First-principles data

1. VRh3Ga2 (space group P4/mmm, no. 123), (110) facet, 4.0 Å thick film: PBEsol E_vac − EF 4.7 eV